First-principles data

Ba4P2S (I41/amd), neutral F interstitial, 28-atom cell, from the pure elements; r²SCAN+D3(BJ); ΔEf -4.14 eV
K2NaCrH6 (Fm-3m, No. 225), neutral interstitial Cr, relative to the pure elements, supercell of 30 atoms; WC (remark: doubtful: it includes the strain energy of another functional's geometry); ΔEf 3.62 eV
Cs2Zn3S4 (Ibam), neutral S vacancy, 36-atom cell, from the pure elements; r²SCAN+D4 (remark: doubtful: it includes the strain energy of another functional's geometry); ΔEf 3.70 eV
Ba3In3Ga2 (P63/mmc, No. 194), neutral Ba monovacancy (18-fold site), relative to the pure elements, supercell of 32 atoms; GGA-PBEsol; ΔEf 1.98 eV
LaV2Si2C (P4/mmm, No. 123), neutral C monovacancy, relative to the pure elements, supercell of 24 atoms; MS1 (remark: doubtful: it includes the strain energy of another functional's geometry); ΔEf 1.02 eV
MoGa3 (P42/mnm, No. 136), neutral H interstitial, 32-atom simulation cell, Ga-rich chemical potentials; r²SCAN+rVV10; ΔEf 0.16 eV
TiNbMo6 (Amm2, No. 38), neutral Mo monovacancy (site 1 of 4), relative to the pure elements, supercell of 32 atoms; r²SCAN; ΔEf 4.45 eV
Cu4In3Sn (Pmm2), neutral Cu vacancy (next to 2 Cu, 3 In and 4 Sn), 32-atom cell, from the pure elements; HSE (remark: doubtful: it includes the strain energy of another functional's geometry); ΔEf 0.40 eV
ordered In0.25Ga0.5Al0.25P (I-4, No. 82), neutral Al monovacancy, relative to the pure elements, supercell of 40 atoms; SevenNet-0 (machine-learned potential); ΔEf 3.26 eV
Rb2PdF3Cl (Amm2, No. 38), neutral interstitial Pd, relative to the pure elements, supercell of 28 atoms; SevenNet-l3i5 (machine-learned potential); ΔEf 1.35 eV
Ca3LaZn8 (P3, No. 143), neutral Zn monovacancy (site 3 of 4), relative to the pure elements, supercell of 36 atoms; r²SCAN; ΔEf 1.01 eV
Hf4Al3 (Cmmm), neutral Hf vacancy (15-fold site), 28-atom cell, Al-rich; r²SCAN; ΔEf 3.45 eV
In2AlP3 (C222, No. 21), neutral interstitial Al, relative to the pure elements, supercell of 24 atoms; SevenNet-l3i5 (machine-learned potential); ΔEf 2.11 eV
Au5Ag (P4/mmm, No. 123), neutral Au monovacancy (site 3 of 3), 24-atom simulation cell, Ag-rich chemical potentials; r²SCAN-L (remark: doubtful: it includes the strain energy of another functional's geometry); ΔEf 0.41 eV
AgNiSO4F (P-1, No. 2), neutral antisite Ni on the S sublattice, relative to the pure elements, supercell of 32 atoms; MS-PBEl (remark: doubtful: it includes the strain energy of another functional's geometry); ΔEf 4.78 eV
Cu11Ga3 (Pm, No. 6), neutral Cu monovacancy (site 3 of 6), 28-atom simulation cell, Ga-rich chemical potentials; GGA-PBEsol; ΔEf 0.85 eV
Ag3VSe4 (P-43m, No. 215), neutral antisite Se on the Ag sublattice, relative to the pure elements, supercell of 32 atoms; GGA-PBEsol; ΔEf 1.48 eV
RuSn (Pm-3m), neutral H interstitial, 32-atom cell, Sn-rich; r²SCAN; ΔEf 1.19 eV
L11 PdAg (R-3m), neutral Ag vacancy, 32-atom cell, Pd-rich; LDA (remark: doubtful: it includes the strain energy of another functional's geometry); ΔEf 1.65 eV
ordered In0.75Ga0.25P0.375As0.625 (P1, No. 1), neutral In monovacancy (site 5 of 6), relative to the pure elements, supercell of 32 atoms; GGA-PBEsol; ΔEf 3.44 eV
CaMg5Se6 (C2/m, No. 12), neutral Mg monovacancy (site 1 of 3), relative to the pure elements, supercell of 36 atoms; GGA-PBEsol; ΔEf 4.50 eV
Cu2Si (P-62m), neutral Cu vacancy (12-fold site), 27-atom cell, Si-rich; SevenNet-0 (machine-learned potential); ΔEf 0.28 eV
ordered Ta0.375Nb0.625 (P4/mmm, No. 123), neutral Ta monovacancy (site 2 of 2), 32-atom simulation cell, Nb-rich chemical potentials; r²SCAN; ΔEf 3.01 eV
MgCu5 (P6/mmm), neutral Mg vacancy, 36-atom cell, Cu-rich; GGA-PBEsol (remark: doubtful); ΔEf 2.26 eV